Computed values

With LAK on r2SCAN geometries, we obtain for a Zn atom (bonded to 5 O at 2.00 to 2.28 Å) in amorphous In-Ga-Zn-O (In:Ga:Zn = 3:2:1) (quenched structure 5, no defects) (remark: such values missed their lab check; a learned potential made the glass) a C_Q(⁶⁷Zn) of 22.7 MHz.

Calculations on Bi on Y's site in cubic Y2O3 (Ia-3) (charge -3, spin 1/2, on the Y site with 6 O at a mean 2.28 Å, about C1 symmetry, nucleus: O with 3 Y at 2.13 to 2.37 Å and 1 Bi at 2.41 Å, 2.41 Å from the atom with the most spin) with r2SCAN on HSE06 geometries (remark: this charge is never the stable one; in a test radical the isotropic part was over 25% off the all-electron value) yield an isotropic hyperfine parameter a for ¹⁷O of -25.2 MHz and a ¹⁷O anisotropic HFCC A_aniso (A∥ = A_iso + 2A_aniso) of -9.89 MHz.

With r2SCAN+rVV10, we obtain for a shorted capacitor of monoclinic (P21/c) ZrO2 (001) between Pt(110) electrodes (8 cation planes thick, clamped to the polar phase's lattice, twofold axis a along the polar phase's long axis, fcc Pt strained to fit the film, abrupt single-domain model, at the narrower of its two interfaces) (remark: not checked against measurements; the electrode is strained by up to 5.3%; an electrode reconstructed) an areal density of O(film)–Pt(electrode) contacts of 8.8 per nm², a shortest O(film)–Pt(electrode) distance of 2.01 angstrom, an average length of interfacial contacts between O atoms of the film and Pt atoms of the electrode of 2.16 angstrom, an areal density of Zr(film)–Pt(electrode) contacts of 21.3 per nm², a shortest Zr(film)–Pt(electrode) distance of 2.73 angstrom and an average length of interfacial contacts between Zr atoms of the film and Pt atoms of the electrode of 3.26 angstrom.

With LAK on r2SCAN geometries, we obtain for Sb-substituted Zn2SnO4 (P4122) (3.12% Zn-site substitution, [Sb] = 7.7×10²⁰ cm⁻³) (neutral dopants periodically arranged on sites of symmetry 2 with 4-fold oxygen coordination, undoped lattice constants from r2SCAN, SOC omitted) (remark: not checked against measurements) a Fermi velocity relative to that of the undoped band, corrected for supercell zone folding of 0.91, a Bloch character of the unfolded band at the Fermi energy of 87 %, a fraction of the band's weight on antimony at the Fermi surface of 2.8 % and a projected weight of the undoped band on the atom to be replaced, at the Fermi surface of 1.1 %.